intermetallic YPd<sub>6</sub>Ga<sub>4</sub> (space group P-6m2), substitutional zinc impurity at the gallium site (Zn<sub>Ga</sub>) (9-fold site), site fraction 1/12 | PBEsol | energy of substitution: 0.7 eV
Au<sub>3</sub>SnSb<sub>2</sub> (gold tin antimonide) (space group I4/mmm), substitutional magnesium impurity at the tin site (Mg<sub>Sn</sub>), site fraction 1/5 | PBEsol | energy of substitution: -0.3 eV
Ca<sub>3</sub>SiO (space group Imma), substitutional iridium impurity at the calcium site (Ir<sub>Ca</sub>) (10-fold site), site fraction 1/18 | r2SCAN | energy of substitution: 4.1 eV
fergusonite TaLuO<sub>4</sub> (space group C2/c), substitutional ruthenium impurity at the lutetium site (Ru<sub>Lu</sub>), site fraction 1/4 | BLYP (remark: doubtful: it includes the strain energy of another functional's geometry) | energy of substitution: 9.4 eV
BaScCuTe3 (space group Cmcm), Pb substituting for Ba, 1 in 6 | PBEsol | energy of substitution: 3.2 eV
Ca4AuBi3 (space group P4/mmm), Hg substituting for Au, 1 in 4 | r2SCAN+SOC | energy of substitution: 0.3 eV
Lu2Si2O7 (space group C2/m), Ta substituting for Lu, 1 in 6 | PBEsol | energy of substitution: 5.8 eV
anti-Th3P4-type Y<sub>4</sub>Sb<sub>3</sub>, substitutional silicon impurity at the antimony site (Si<sub>Sb</sub>), site fraction 1/12 | PBEsol | energy of substitution: 0.8 eV
BiAlO3 (space group P4mm), Ti substituting for Al, 1 in 8 | r2SCAN | energy of substitution: 0.6 eV
intermetallic PtPb<sub>2</sub> (space group I4/mcm), substitutional silver impurity at the lead site (Ag<sub>Pb</sub>), site fraction 1/16 | r2SCAN | energy of substitution: 0.3 eV
Co<sub>4</sub>Hf<sub>3</sub>Ge<sub>2</sub>Si<sub>2</sub> (space group C2/m), substitutional vanadium impurity at the hafnium site (6-fold site), site fraction 1/9 | r2SCAN+SOC (remark: doubtful: it includes the strain energy of another functional's geometry) | energy of substitution: 1.7 eV
CaLaSe<sub>2</sub> (calcium lanthanum selenide) (space group I4<sub>1</sub>/amd), substitutional sulfur impurity at the selenium site (S<sub>Se</sub>), site fraction 1/16 | optPBE-vdW (remark: doubtful: it includes the strain energy of another functional's geometry) | energy of substitution: -0.5 eV
CdInSbTe (space group R3m), Bi substituting for Sb, 1 in 7 | LDA (remark: doubtful: it includes the strain energy of another functional's geometry) | energy of substitution: 0.3 eV
YCuBC (space group P4/nmm), Mn substituting for Cu, 1 in 8 | TM (remark: doubtful: it includes the strain energy of another functional's geometry) | energy of substitution: 0.1 eV
Pt2Al3 (space group P-3m1), Na substituting for Al (6-fold site), 1 in 18 | HSE06 | energy of substitution: 2.5 eV
intermetallic LiZrRhSn (space group F-43m), substitutional cobalt impurity at the rhodium site (Co<sub>Rh</sub>), site fraction 1/8 | r2SCAN+rVV10 | energy of substitution: 1.5 eV
MnBaCO<sub>3</sub>F<sub>2</sub> (space group P6<sub>3</sub>/m), substitutional potassium impurity at the barium site (K<sub>Ba</sub>), site fraction 1/6 | r2SCAN | energy of substitution: 3.5 eV
La3Pd5Si (space group C2/m), Ag substituting for Pd (12-fold site), 1 in 20 | MS-B86bl (remark: doubtful: it includes the strain energy of another functional's geometry) | energy of substitution: 0.9 eV
bixbyite Y<sub>2</sub>O<sub>3</sub>, substitutional indium impurity at the yttrium site (In<sub>Y</sub>) (site 1 of 2), site fraction 1/16 | PBEsol | energy of substitution: 5.3 eV
ZrRu3C (space group Pm-3m), Na substituting for Zr, 1 in 8 | PBEsol | energy of substitution: 3.8 eV
6R-TaS<sub>2</sub>, substitutional arsenic impurity at the tantalum site (As<sub>Ta</sub>) (site 2 of 2), site fraction 1/8 | rVV10 | energy of substitution: 3.8 eV
Ca<sub>2</sub>CuGe<sub>2</sub> (calcium copper germanide) (space group C2/m), substitutional hafnium impurity at the calcium site (Hf<sub>Ca</sub>) (11-fold site), site fraction 1/12 | PET-MAD-S 1.6 (machine-learned potential) | energy of substitution: 0.6 eV
intermetallic MnFeRh<sub>4</sub>Al<sub>2</sub> (space group P4/mmm), substitutional silver impurity at the rhodium site (Ag<sub>Rh</sub>), site fraction 1/16 | LDA (remark: doubtful: it includes the strain energy of another functional's geometry) | energy of substitution: 1.6 eV
Cd<sub>3</sub>Mg<sub>3</sub>S<sub>2</sub>Te<sub>4</sub> (space group P1), substitutional antimony impurity at the tellurium site (Sb<sub>Te</sub>) (site 3 of 4), site fraction 1/12 | r2SCAN (remark: doubtful) | energy of substitution: 2.0 eV
ZnCu<sub>2</sub>GeTe<sub>4</sub> (space group I-42m), substitutional lead impurity at the germanium site (Pb<sub>Ge</sub>), site fraction 1/4 | PBEsol+D3(BJ) (remark: doubtful: it includes the strain energy of another functional's geometry) | energy of substitution: 0.4 eV
intermetallic ZrCu<sub>2</sub>Zn<sub>10</sub> (space group P-1), substitutional gold impurity at the zinc site (Au<sub>Zn</sub>) (10-fold site), site fraction 1/20 | HSE06 | energy of substitution: -0.3 eV
InGaSb2 (space group Pmn21), Al substituting for In (site 2 of 2), 1 in 8 | PBEsol | energy of substitution: -0.1 eV
intermetallic Sr<sub>6</sub>RhPt (space group P-31c), substitutional silver impurity at the platinum site (Ag<sub>Pt</sub>), site fraction 1/4 | r2SCAN+SOC | energy of substitution: 1.5 eV
MgCdZn<sub>6</sub>O<sub>8</sub> (magnesium cadmium zinc oxide) (space group Pm), substitutional nitrogen impurity at the oxygen site (N<sub>O</sub>) (site 5 of 8), site fraction 1/16 | HSE06 | energy of substitution: 5.7 eV
AuCuIn<sub>2</sub>Te<sub>4</sub> (gold copper indium telluride) (space group I-42m), substitutional lead impurity at the gold site (Pb<sub>Au</sub>), site fraction 1/5 | PBEsol (remark: doubtful) | energy of substitution: 0.4 eV
ZrTi2Sn2S10 (space group P3m1), N substituting for S (site 6 of 10), 1 in 30 | r2SCAN+rVV10 | energy of substitution: 2.8 eV
NbCu<sub>3</sub>Se<sub>3</sub>Te (space group R3m), substitutional sulfur impurity at the tellurium site (S<sub>Te</sub>), site fraction 1/4 | SG4 | energy of substitution: -0.7 eV